Calculated properties

formula & symmetry & theory & bulk modulus B0 [GPa] \\
\hline
In5As4Sb & I-4m2 & PET-MAD-S 1.6+D3(BJ) (machine-learned potential) & 55 \\
Al4Sb3As & P-43m & PBEsol & 58 \\
titanium tungsten tin sulfide TiW2SnS8 & C2/m & PET-MAD-S 1.6 (machine-learned potential) & 45 \\
hafnium tantalum carbide Hf4TaC5 & I4/m & MACE-MPA-0 (machine-learned potential) & 307 \\
Li8SiGeO8 & Amm2 & MACE-MPA-0 (machine-learned potential) & 88 \\
tungsten molybdenum nitride WMoN2 & I4mm & PET-OMat-S (machine-learned potential) & 227 \\
titanium bismuth ruthenium oxide TiBiRu2O6 & R3 & MACE-MPA-0 (machine-learned potential) & 186 \\
SnHfGeSiO8 & Pmmm & PBE & 202 \\
Pt6AgAu5 intermetallic & I4mm & EAM (force field) & 189 \\
HfZrSn2S4Se4 & C2/m & r2SCAN+rVV10 & 33 \\
molybdenum chromium nitride Mo3CrN4 & P-6m2 & PBEsol & 378 \\
SnSi2C3 & Cmc21 & PBEsol & 192 \\